electron-impact fragmentation of WCl<sub>2</sub> gas into the cation WCl⁺ and the atomic anion Cl⁻; ωB97M-V//ωB97X-D3(BJ) (remark: not checked against measurements; a ground state's spin is unsure); minimum energy thermochemically required for the reaction at 0 K: 8.88 eV
dissociative electron attachment to gas-phase In(O<sub>2</sub>CH)<sub>2</sub> producing In(O<sub>2</sub>CH)⁻ and O<sub>2</sub>CH; B2GP-PLYP-D3(BJ)//ωB97X-D3(BJ) (remark: not checked against measurements); minimum energy thermochemically required for the reaction at 0 K: 1.97 eV
electron-attachment-induced fragmentation of vapor-phase AlHI<sub>2</sub> into AlI<sub>2</sub>⁻ and neutral H; B2GP-PLYP-D3(BJ)//ωB97X-D3(BJ) (remark: not checked against measurements); minimum energy thermochemically required for the reaction at 0 K: 0.73 eV
gas-phase dissociative ionization e⁻ + SnCl2(OiPr) → SnCl(OiPr) + Cl⁺ + 2 e⁻; B2GP-PLYP-D3(BJ)//ωB97X-D3(BJ) (remark: not checked against measurements); minimum energy thermochemically required for the reaction at 0 K: 14.59 eV
gas-phase dissociative electron attachment e⁻ + MgCl(OiPr) → Mg(OiPr) + Cl⁻; r²SCAN-D4//ωB97X-D3(BJ) (remark: not checked against measurements); minimum energy thermochemically required for the reaction at 0 K: 1.14 eV
electron-induced cleavage of a free V(SH)<sub>2</sub> molecule into neutral V(SH), the SH⁺ fragment ion and 2 outgoing electrons; CCSD(T)//ωB97X-D3(BJ) (remark: not checked against measurements); minimum energy thermochemically required for the reaction at 0 K: 13.91 eV
gas-phase DEA pathway from RuH(PF<sub>3</sub>) to the fragment anion PF<sub>3</sub>⁻ and its neutral counterpart RuH; PBE0-D3(BJ)//ωB97X-D3(BJ) (remark: not checked against measurements); minimum energy thermochemically required for the reaction at 0 K: 2.25 eV
the gas-phase dissociative electron attachment e⁻ + CrOBr3 → CrBr3 + O⁻; CCSD(T)//ωB97X-D3(BJ) (remark: not checked against measurements; some of this molecule's thresholds have a large triples correction); minimum energy thermochemically required for the reaction at 0 K: 3.14 eV
gas-phase DEA pathway from WCl<sub>4</sub>(NH<sub>2</sub>) to the fragment anion NH<sub>2</sub>⁻ and its neutral counterpart WCl<sub>4</sub>; ωB97M-V//ωB97X-D3(BJ) (remark: not checked against measurements); minimum energy thermochemically required for the reaction at 0 K: 2.37 eV
dissociative electron attachment to gas-phase La(SH)<sub>3</sub> producing La(SH)<sub>2</sub>⁻ and SH; B2GP-PLYP-D3(BJ)//ωB97X-D3(BJ) (remark: not checked against measurements; a ground state's spin is unsure); minimum energy thermochemically required for the reaction at 0 K: 2.72 eV
gas-phase dissociative ionization e⁻ + AlMe(OMe) → AlMe + OCH3⁺ (rearranged) + 2 e⁻; CCSD(T)//ωB97X-D3(BJ) (remark: not checked against measurements); minimum energy thermochemically required for the reaction at 0 K: 10.52 eV
gas-phase dissociative electron attachment e⁻ + BCl(OtBu) → BCl⁻ + OtBu; PBE0-D3(BJ)//ωB97X-D3(BJ) (remark: not checked against measurements); minimum energy thermochemically required for the reaction at 0 K: 4.27 eV
the gas-phase ion-pair formation e⁻ + SnH2(vinyl) → SnH2⁺ (as loosely held pieces) + C2H3⁻ + e⁻; CCSD(T)//ωB97X-D3(BJ) (remark: not checked against measurements); minimum energy thermochemically required for the reaction at 0 K: 9.13 eV
gas-phase dissociative ionization e⁻ + (CH2SiH3)2 → CH2SiH3⁺ (rearranged) + CH2SiH3 + 2 e⁻, parent molecule: 1,4-disilabutane; ωB97M-V//ωB97X-D3(BJ) (remark: not checked against measurements); minimum energy thermochemically required for the reaction at 0 K: 10.40 eV
gas-phase dissociative electron attachment e⁻ + Si(vinyl)F2 → Si(vinyl)F + F⁻; ωB97M-V//ωB97X-D3(BJ) (remark: not checked against measurements); minimum energy thermochemically required for the reaction at 0 K: 1.53 eV
gas-phase electron-impact dissociative ionization e + WClBr<sub>2</sub> → WClBr⁺ + Br + 2e; B2GP-PLYP-D3(BJ)//ωB97X-D3(BJ) (remark: not checked against measurements); minimum energy thermochemically required for the reaction at 0 K: 11.75 eV
the gas-phase dissociative ionization e⁻ + Sn(acac) → Sn⁺ + acac + 2 e⁻, acac: acetylacetonato; B2GP-PLYP-D3(BJ)//ωB97X-D3(BJ) (remark: not checked against measurements); minimum energy thermochemically required for the reaction at 0 K: 10.78 eV
CH<sub>2</sub>Cl⁺ formation from an isolated CH<sub>2</sub>ClCH<sub>2</sub>Cl molecule (e⁻ + CH<sub>2</sub>ClCH<sub>2</sub>Cl → CH<sub>2</sub>Cl + CH<sub>2</sub>Cl⁺ + 2e⁻), parent molecule: 1,2-dichloroethane; PBE0-D3(BJ)//ωB97X-D3(BJ); minimum energy thermochemically required for the reaction at 0 K: 12.39 eV
gas-phase dissociative electron attachment e⁻ + SiMe3(dmae) → SiMe3 + dmae⁻, dmae: 2-dimethylaminoethoxo; B2GP-PLYP-D3(BJ)//ωB97X-D3(BJ) (remark: not checked against measurements); minimum energy thermochemically required for the reaction at 0 K: 3.27 eV
the gas-phase dissociative ionization e⁻ + AlH2(CF3) → AlH(CF3)⁺ (rearranged) + H + 2 e⁻; B2GP-PLYP-D3(BJ)//ωB97X-D3(BJ) (remark: not checked against measurements); minimum energy thermochemically required for the reaction at 0 K: 9.58 eV
gas-phase dissociative ionization e⁻ + Ru(EtCp)Me → RuMe + EtCp⁺ + 2 e⁻; r²SCAN-D4//ωB97X-D3(BJ) (remark: not checked against measurements; a ground state's spin is unsure); minimum energy thermochemically required for the reaction at 0 K: 11.56 eV
gas-phase dissociative electron attachment e⁻ + B(vinyl)2 → B(vinyl)⁻ + C2H3; PBE0-D3(BJ)//ωB97X-D3(BJ) (remark: not checked against measurements); minimum energy thermochemically required for the reaction at 0 K: 3.61 eV
the gas-phase dissociative ionization e⁻ + SiMe3 → SiMe2 + CH3⁺ + 2 e⁻; CCSD(T)//ωB97X-D3(BJ) (remark: not checked against measurements); minimum energy thermochemically required for the reaction at 0 K: 12.46 eV
electron-impact polar dissociation of Ir(NO) gas to Ir⁻ + NO⁺; r²SCAN-D4//ωB97X-D3(BJ) (remark: not checked against measurements; includes a large, rough spin-orbit shift); minimum energy thermochemically required for the reaction at 0 K: 11.18 eV